First-principles data

Within ωB97M-V//PBE0-D3(BJ), the gas-phase reaction SiPh(OMe)3 → SiHPh(OMe)2 + HCHO (remark: not checked against measurements) is found to have a one-step activation enthalpy at 298 K of 307.1 kJ mol⁻¹, a Gibbs activation energy of the one-step reaction at 298 K and 1 bar of 313 kJ mol⁻¹, a Gibbs activation energy of the one-step reaction at 500 K and 1 bar of 315 kJ mol⁻¹ and a Gibbs activation energy of the one-step reaction at 700 K and 1 bar of 317 kJ mol⁻¹.
the gas-phase reaction SiH3(NsBu2) + HF → SiH3F + HNsBu2 was studied in ωB97M(2)//PBE0-D3(BJ) (remark: not checked against measurements; the barrier from the reactants' complex may be much higher), where its single-step enthalpy barrier at 298 K from separated reactants equals 6.5 kJ mol⁻¹.
Within ωB97M(2)//PBE0-D3(BJ), the gas-phase reaction ZrI4 + NH3 → ZrI3(NH2) + HI (remark: not checked against measurements; the barrier from the reactants' complex may be much higher) is found to have a single-step enthalpy barrier at 298 K from separated reactants of 83.9 kJ mol⁻¹.
the gas-phase reaction WCl5 + Si(OOH)(OSiH3)3 → W(OOSi(OSiH3)3)Cl4 + HCl (second reactant: a molecular model of a hydroperoxide; surface modeled: silica) was studied in PBE0-D3(BJ)//ωB97X-D3(BJ) (remark: not checked against measurements; strong spin-orbit coupling is left out), where its enthalpy of activation at 298 K (doublet pathway, from separated reactants) equals -3.2 kJ mol⁻¹.
the vapor-phase conversion of HfCl₄ and Si₂H₆ into HfHCl₃ and SiH₃SiH₂Cl by exchange of ligands was studied in CCSD(T)//ωB97X-D3(BJ) (remark: not checked against measurements; the saddle lies below the separated products; its basis overbinds saddles with such heavy atoms, so the barrier is probably too low), where its enthalpy barrier at 298 K with respect to the free reactants on the singlet potential energy surface equals 113.4 kJ mol⁻¹.
Within ωB97M(2)//PBE0-D3(BJ), the gas-phase reaction BCl3 + NH3 → BCl2(NH2) + HCl (remark: not checked against measurements; the barrier from the reactants' complex may be much higher) is found to have a single-step enthalpy barrier at 298 K from separated reactants of 21.7 kJ mol⁻¹.
the gas-phase reaction Hf(tBu)Cl3 → HfHCl3 + Me2C=CH2 was studied in ωB97M(2)//PBE0-D3(BJ) (remark: not checked against measurements), where its one-step activation enthalpy at 298 K equals 131.4 kJ mol⁻¹.
the gas-phase abstraction Ir(MeCp)(chd) + CH3 → Ir(cyclo[C(CH2)CHCHCHCH])(chd) + CH4 (chd: 1,3-cyclohexadiene) was studied in PBE0-D3(BJ)//ωB97X-D3(BJ) (remark: the same calculation in ωB97M-V missed its lab check on activation energies), where its enthalpy of activation at 298 K (doublet pathway, from separated reactants) equals 29.4 kJ mol⁻¹.
the gas-phase oxidative addition of H₂O to IrCl(CO)₃ to form IrH(OH)Cl(CO)₃ was studied in PBE0-D3(BJ)//ωB97X-D3(BJ) (remark: the same calculation in ωB97M-V missed its lab check on activation energies), where its enthalpy barrier at 298 K with respect to the free reactants on the singlet potential energy surface equals 178.7 kJ mol⁻¹.
Within CCSD(T)//ωB97X-D3(BJ), the gas-phase reaction WF₆ + HCl → WClF₅ + HF (remark: the same calculation in ωB97M-V missed its lab check on activation energies; part of the path wasn't followed, so the barrier may be higher; its basis overbinds saddles with such heavy atoms, so the barrier is probably too low) is found to have an enthalpy barrier at 298 K with respect to the free reactants on the singlet potential energy surface of 107.5 kJ mol⁻¹.
the gas-phase reaction GaH2(SMe) → GaH + MeSH was studied in PBE0-D3(BJ) (remark: not checked against measurements), where its one-step activation enthalpy at 298 K equals 209.3 kJ mol⁻¹ and its entropy change from reactants to transition state at 298 K and 1 bar, one step equals 0 J/(mol K).
the gas-phase reaction Hf(CH3)2Cp2 → Hf(cyclo[CCHCHCHCH])(CH3)Cp + CH4 was studied in RPBE//PBE0-D3(BJ) (remark: the same calculation in ωB97M-V missed its lab check on main-group barriers), where its ΔH‡(298 K), single step equals 221.9 kJ mol⁻¹.
Within r2SCAN-D4//ωB97X-D3(BJ), the gas-phase oxidative addition Ir(C2H4)Cp + CH3CH2I → Ir(C2H4)(C2H5)CpI (remark: the same calculation in ωB97M-V missed its lab check on activation energies; backside and radical paths weren't searched) is found to have an enthalpy barrier at 298 K with respect to the free reactants on the singlet potential energy surface of -5.2 kJ mol⁻¹.
the gas-phase reaction SiHMe(OEt)2 → SiMe(OEt) + EtOH was studied in CCSD(T)//PBE0-D3(BJ) (remark: not checked against measurements), where its one-step activation enthalpy at 298 K equals 328.9 kJ mol⁻¹.
Within ωB97M(2)//PBE0-D3(BJ), the gas-phase reaction Ge(OiPr)2 → Ge(OH)(OiPr) + propene (remark: not checked against measurements) is found to have a one-step activation enthalpy at 298 K of 253.6 kJ mol⁻¹.
Within ωB97M(2)//PBE0-D3(BJ), the gas-phase reaction WO2F2 + SiH4 → WO2HF + SiH3F (remark: not checked against measurements) is found to have a single-step enthalpy barrier at 298 K from separated reactants of 59.5 kJ mol⁻¹.
the gas-phase reaction IrCp(cod) + NH3 → Ir(NH2)(cod) + CpH (cod: 1,5-cyclooctadiene) was studied in ωB97M(2)//ωB97M-V (remark: not checked against measurements; the saddle lies below the separated products; the barrier from the reactants' complex may be much higher), where its single-step enthalpy barrier at 298 K from separated reactants equals 149.2 kJ mol⁻¹.
the gas-phase reaction Cu(dmap)2 + HF → CuF(dmap) + Hdmap (dmap: 1-dimethylamino-2-propoxo) was studied in PBE0-D3(BJ) (remark: not checked against measurements; the saddle lies below the separated products; the reactants first form a complex; the barrier from the reactants' complex may be much higher), where its single-step enthalpy barrier at 298 K from separated reactants equals -56.8 kJ mol⁻¹ and its entropic term ΔS‡ of the one-step barrier at 298 K and 1 bar, measured from separated reactants equals -151 J/(mol K).
Within PW6B95-D3(BJ)//ωB97X-D3(BJ), the gas-phase abstraction Rh(EtCp)(chd) + H → Rh(cyclo[C(CH2CH2)CHCHCHCH])(chd) + H2 (chd: 1,3-cyclohexadiene) (remark: the same calculation in ωB97M-V missed its lab check on activation energies) is found to have an enthalpy of activation at 298 K (doublet pathway, from separated reactants) of 30.2 kJ mol⁻¹.
the gas-phase oxidative addition of H₂O to RhCl(CO) to form RhH(OH)Cl(CO) was studied in PBE0-D3(BJ)//ωB97X-D3(BJ) (remark: the same calculation in ωB97M-V missed its lab check on activation energies), where its ΔH‡ (298 K, triplet path, vs. separated reactants) equals 148.1 kJ mol⁻¹.
Within PW6B95-D3(BJ)//ωB97X-D3(BJ), the gas-phase reaction of Rh(CH₂CHCH₂)₃ with (CH₃)₃CNH₂ to form Rh((CH₃)₃CNH)(CH₂CHCH₂)₂ by proton transfer and CH₃CHCH₂ elimination (remark: the same calculation in ωB97M-V missed its lab check on activation energies) is found to have an enthalpy barrier at 298 K with respect to the free reactants on the singlet potential energy surface of 82.0 kJ mol⁻¹.
Within r2SCAN-D4//ωB97X-D3(BJ), the gas-phase abstraction Ru(cymene)(tmm) + CH3 → Ru(cyclo[C(C(CH3)2)CHCHC(CH3)CHCH])(tmm) + CH4 (cymene: p-cymene, tmm: trimethylenemethane) (remark: the same calculation in ωB97M-V missed its lab check on activation energies) is found to have an enthalpy of activation at 298 K (doublet pathway, from separated reactants) of 16.5 kJ mol⁻¹.
Within PBE0-D3(BJ), the gas-phase reaction Pd(hfac)2 + HF → PdF(hfac) + Hhfac (hfac: hexafluoroacetylacetonato) (remark: not checked against measurements; the saddle lies below the separated products; the barrier from the reactants' complex may be much higher) is found to have a single-step enthalpy barrier at 298 K from separated reactants of 67.5 kJ mol⁻¹ and an entropic term ΔS‡ of the one-step barrier at 298 K and 1 bar, measured from separated reactants of -124 J/(mol K).
Within ωB97M-V//PBE0-D3(BJ), the gas-phase reaction Sc(OtBu)3 → Sc(OH)(OtBu)2 + Me2C=CH2 (remark: not checked against measurements) is found to have a one-step activation enthalpy at 298 K of 267.5 kJ mol⁻¹, a Gibbs activation energy of the one-step reaction at 298 K and 1 bar of 272 kJ mol⁻¹, a Gibbs activation energy of the one-step reaction at 500 K and 1 bar of 275 kJ mol⁻¹ and a Gibbs activation energy of the one-step reaction at 700 K and 1 bar of 278 kJ mol⁻¹.